DFT results

With r2SCAN+rVV10, we obtain for antipolar orthorhombic (Pbca) ZrO2 with Sc on 6.25% of the cation sites and Ta on 6.25% of the cation sites (stress-free, one quasi-random Zr28Sc2Ta2O64 cell) (remark: not checked against measurements) a calculated band gap (counting any defect levels) of 4.12 eV.